First-principles data

A (11-20) slab of AlLa3NiS7 in P63, #173 (terminated by half a layer of S over half a layer of Ni2Al2S2, half a layer of S and La, from the bulk band edges) was studied in HSE, where its electron affinity equals 3.25 eV.

The (010) surface of Fe(TeO3)F in P21/c (ending in F (out of O2F) over half a plane of Fe, Te, O, O2F, 2 O (out of O2F) and O, from the bulk band edges) was studied in HSE, where its electron affinity equals 4.78 eV.

A (010) slab of CsH4NO in P21/c, #14 (terminated by H over N, from the bulk band edges) was studied in r²SCAN+rVV10, where its electron affinity equals 0.08 eV.

Within HSE, the (100) surface of Mg(NH3)(H5BN)2 in P21/c (ending in half a plane of H over N, from the bulk band edges) is found to have an electron affinity of -0.64 eV.

A (100) slab of C8HN4O2Rb in P21/c, #14 (terminated by OH over RbCN2, from the bulk band edges) was studied in HSE, where its electron affinity equals 3.67 eV.

A (10-1) slab of Bi3S6Sb in P21/m, #11 (terminated by S over Bi, from the bulk band edges) was studied in HSE, where its electron affinity equals 4.34 eV.

Within r²SCAN, a (101) slab of Al2MoO6 in P42/mnm, #136 (terminated by O over Al, O, O and Mo, from the bulk band edges) is found to have an electron affinity of 5.67 eV.

Within HSE, a (112) slab of kesterite-type CZGeS (terminated by 3 S (out of 4 S) over Cu2ZnGe, from the bulk band edges) is found to have an electron affinity of 4.47 eV.

Within HSE, a (010) slab of PtSSn in Pca21, #29 (terminated by S over Pt, from the bulk band edges) is found to have an electron affinity of 5.03 eV.

A (001) slab of Ba3Cu2O5 in Immm, #71 (terminated by BaO over CuO, from the bulk band edges) was studied in HSE, where its electron affinity equals 0.98 eV.

Within HSE, a (0001) slab of disodium tin hexahydroxide (Na2Sn(OH)6) in R-3, #148 (terminated by 3 H over 3 O, from the bulk band edges) is found to have an electron affinity of 1.07 eV.

The (100) surface of Mg2Sn2AsP3 in C2 (ending in half a plane of P over MgSn, from the bulk band edges) was studied in HSE, where its electron affinity equals 3.90 eV.

A (11-1) slab of Cu2S3SeSnZn in P1, #1 (terminated by Cu over SnS2, from the bulk band edges) was studied in r²SCAN, where its electron affinity equals 5.02 eV.

A (112) slab of cobaltous chromate (CoCrO4) in Cmcm, #63 (terminated by O over O, from the bulk band edges) was studied in r²SCAN+U, where its electron affinity equals 5.87 eV.

Within r²SCAN, a (11-1) slab of AsBiO5Pb in C2/m, #12 (terminated by Pb over O, from the bulk band edges) is found to have an electron affinity of 2.89 eV.

Within r²SCAN+rVV10, the (10-1) surface of Ba2VS4 in P21/m (ending in Ba over S, from the bulk band edges) is found to have an electron affinity of 2.76 eV.